Within LDA, α-strontium uranate is found to have a theoretical bandgap of 2.02 eV.
Within r²SCAN, AgVF6 (C2/m) (remark: doubtful) is found to have a directionally averaged hole effective mass (harmonic mean) of 1.649 m₀.
Sn2In2AuSb(11-20) surface (R-3m, no. 166) (10.7 Å film) was studied in r²SCAN+SOC, where its work function equals 4.25 eV.
Within HSE06, Sr6Te4SSe (C2/m) is found to have a theoretical bandgap of 2.49 eV.
Within r²SCAN, GaNiTi(10-10) surface (P-62m, no. 189) (5.8 Å film) is found to have an average nearest-neighbor distance of 2.463 angstrom, a slab thickness between the outermost nuclei of 4.307 angstrom and a shortest nearest-neighbor distance of 2.397 angstrom.
Within PBEsol, an Ag_Zn center in GaZn2La3 (P4/mmm, no. 123) (1 in 8) is found to have a density of states N(E) averaged over approximately E_F ± 0.4 eV of 0.899 states/eV per atom.
Within rev-vdW-DF2, a sheet of WMo2Se4Te2 (Cm) (2 layers) (remark: doubtful) is found to have a CBM effective mass of 0.61 m₀.
The (101) surface of Ru2Co2CuAl5 (P4/mmm) (11.6 Å film) was studied in r²SCAN+rVV10, where its magnetic moment equals 0.18 μB/atom.
Within LDA, a Sn_Bi center (site 3 of 4) in BiBr (bismuth monobromide) (P-1, no. 2) (1 in 16) is found to have a theoretical energy of the lowest unoccupied state relative to the highest occupied state of 0.000 eV.
Within HSE06, a Pb_La center (site 2 of 2) in triclinic W2La2O9 (1 in 4) is found to have a theoretical largest gap near E_F of 2.892 eV and a theoretical energy of the lowest unoccupied state relative to the highest occupied state of 0.000 eV.
Within r²SCAN+rVV10, a Cd_Sn center in berndtite (tin disulfide) (P-3m1, no. 164) (1 in 9) is found to have an a-axis length of 3.678 angstrom, a cell length c of 5.741 angstrom, a mean dopant-site bond length (CN = 6) of 2.639 angstrom and a change in average atomic volume of -2.841 %.
Within HSE06, ZnAg5As (P4/mmm, no. 123) is found to have a density of states N(E) averaged over approximately E_F ± 0.4 eV of 0.237 states/eV per atom.
CrCsTe2 (R-3m, no. 166) was studied in HSE06 (remark: doubtful: it includes the strain energy of another functional's geometry), where its ΔH_f equals -0.79 eV/atom.
Within r²SCAN, a neutral Zn vacancy (4-fold site) in Ca2Pt4Zn3Ga (P-4m2) (30-atom cell) is found to have a density of states N(E) averaged over approximately E_F ± 0.4 eV of 0.305 states/eV per atom.
Within PBEsol, a Mn_Si center in PtHfSi (Pnma, no. 62) (1 in 8) is found to have a maximum local spin moment of 2.731 Bohr magnetons.
Within r²SCAN, AlAg2Y (Fm-3m, no. 225) is found to have an a-axis length of 6.800 angstrom, a theoretical density of 7.005 g cm⁻³, an average nearest-neighbor distance of 2.945 angstrom and a shortest nearest-neighbor distance of 2.945 angstrom.
A v_Ru (q = 0) center in RuTaGe (P-6m2, no. 187) (36-atom cell, from the pure elements) was studied in r²SCAN, where its E_form equals 2.40 eV.
HgSn2Se3 (C2/c, no. 15) was studied in MS1, where its ΔH_f equals -0.24 eV/atom.
KRb3Cl8F4 (I4/mmm) was studied in r²SCAN, where its alloy formation enthalpy from the P4/mmm parent compounds RbCl2F and KCl2F equals 1.080 meV atom⁻¹.
A (110)-oriented film of MgCa2Ba (about 12 Å thick (on the ordered crystal's own axes), with La for the outermost Ca) was studied in HSEsol (remark: doubtful), where its density of states N(E) averaged over approximately E_F ± 0.2 eV equals 0.975 states/eV per atom.
Within PET-OMat-S+D3(BJ) (machine-learned potential), a Sb_Se center (site 4 of 8) in ordered Cd0.5Hg0.125Zn0.375Se (P3m1, no. 156) (1 in 24) is found to have a ΔE_sub of 2.31 eV.
A sheet of LuScS2Br2 (Pmm2) (2 layers) was studied in r²SCAN, where its CBM effective mass equals 1.16 m₀.
Within r²SCAN, SnGe (P3m1) is found to have a density of states N(E) averaged over approximately E_F ± 0.4 eV of 0.109 states/eV per atom.
A Zn_Fe center (site 2 of 5) in CoFe5 (P-3m1, no. 164) (10% Zn) was studied in HSE06, where its spin polarisation near the Fermi level equals -56.47 %, its total magnetization of the cell equals 29.78 Bohr magnetons and its maximum local spin moment equals 3.072 Bohr magnetons.
Within r²SCAN+SOC, In substituting for Au (next to 10 Au and 2 Sn) in Au5Sn (R32) (1 in 20) (remark: doubtful) is found to have a density of states N(E) averaged over approximately E_F ± 0.4 eV of 0.245 states/eV per atom.
A v_Mn (q = 0) center in Mn2SCl2 (C2/m, no. 12) (30-atom cell) was studied in optB88-vdW, where its theoretical energy of the lowest unoccupied state relative to the highest occupied state equals 0.154 eV.
Nb2AlTiC4(010) surface (C2/m, no. 12) (7.7 Å film) was studied in r²SCAN+SOC, where its work function equals 4.20 eV.
Bi substituting for Ta in 3R-TaSe2 (R3m) (25% Bi) was studied in MS-PBEl, where its density of states N(E) averaged over approximately E_F ± 0.4 eV equals 0.363 states/eV per atom.
CuAg3Au12 (P4/mmm, no. 123) was studied in r²SCAN, where its density of states N(E) averaged over approximately E_F ± 0.4 eV equals 0.277 states/eV per atom.
Co6VGe (P4/mmm, no. 123) was studied in r²SCAN (remark: doubtful), where its density of states N(E) averaged over approximately E_F ± 0.4 eV equals 0.852 states/eV per atom, its spin polarisation near the Fermi level equals -54.30 % and its maximum local spin moment equals 1.746 Bohr magnetons.
Within PBEsol, As substituting for N (next to 3 Nb and 3 V) in Nb3V2N5 (P-6m2) (1 in 20) is found to have a ΔE_sub of 4.75 eV.
A Ga_Al (q = 0) center (site 2 of 3) in Al5GaAs6 (P-4m2, no. 115) (48-atom cell) was studied in r²SCAN, where its mean radial displacement of the defect's first coordination shell (positive outward) equals 0.004 angstrom and its maximum atomic displacement in the host lattice equals 0.005 angstrom.